{"compound": "Cl on Te's site in free-standing monolayer GaTe", "method": "rev-vdW-DF2", "remark": "such values missed their lab check", "E(+/0) - E_VBM [eV]": 1.08, "E_CBM - E(+/0) [eV]": 0.37, "Fermi-level position of the +1/0 charge-state transition, with the vacuum level as zero [eV]": -4.42, "E(0/−) - E_VBM [eV]": 1.23, "E_CBM - E(0/−) [eV]": 0.22, "Fermi-level position of the 0/-1 charge-state transition, with the vacuum level as zero [eV]": -4.26}